{"formula": "CoCp(CO)2 adsorbed on bare Al(111)", "case": "coverage 0.91 per nm², intact", "xc": "r²SCAN+rVV10", "remark": "partly dissociated, with a bond stretched by over 18%", "min. d(Co–Al), adsorbate Co to surface Al [Å]": 2.42, "min. d(C–Al), adsorbate C to surface Al [Å]": 2.09, "largest Co-C bond length change, adsorbed minus free molecule [Å]": 1.683, "largest C-C bond length change upon adsorption [Å]": -0.075, "largest C-H bond length change, adsorbed minus free molecule [Å]": 0.017}